crystal & symmetry & method & V/N [Å³ per atom] \\
\hline
O$_6$Pb$_2$TiZr & No. 8 & r2SCAN & 13.8 \\